DFT results

Within DFT-PBEsol, Zr2AlAgO6 (space group P4/mmm) (remark: doubtful: the average over energy may be far from the value at the Fermi level itself, and can even change the other way) is found to have a density of states within about 0.2 eV of the Fermi energy of 0.160 states/eV per atom. Within DFT (LDA), MoO2 (space group P-3m1) is found to have a density of states within about 0.2 eV of the Fermi energy of 0.553 states/eV per atom and an average Fermi velocity of 3.106 10⁵ m/s. Within DFT (LDA), Ni3Si5Sb (space group P3m1) (same cell size and shape as Ni3Si5As) is found to have a density of states within about 0.2 eV of the Fermi energy of 0.255 states/eV per atom. SrAg2Si2 (space group I4/mmm) was studied in DFT-PBEsol, where its density of states within about 0.2 eV of the Fermi energy equals 0.289 states/eV per atom. Within r2SCAN+rVV10, AlTlHfAs2 (space group P-4m2) is found to have a density of states within about 0.2 eV of the Fermi energy of 0.657 states/eV per atom. rock-salt VN (space group Fm-3m) (same cell size and shape as VO) was studied in DFT-PBEsol, where its density of states within about 0.2 eV of the Fermi energy equals 0.862 states/eV per atom, its average Fermi velocity equals 4.359 10⁵ m/s and its largest atomic spin magnetic moment equals 0.000 μB. VCo2Si (space group Fm-3m) was studied in DFT-PBE, where its density of states within about 0.2 eV of the Fermi energy equals 0.848 states/eV per atom, its average Fermi velocity equals 2.023 10⁵ m/s, its degree of spin polarisation around EF equals 62.65 %, its arithmetic mean of the Voigt and Reuss shear moduli equals 92.49 GPa, its Hill-averaged Young's modulus equals 243.4 GPa and its elastic stiffness constant C11 equals 291.4 GPa. PdNiLi4As4 (space group C2/m) (+1% biaxial (001) strain at constant perpendicular cell length) was studied in DFT-PBE, where its density of states within about 0.2 eV of the Fermi energy equals 0.195 states/eV per atom.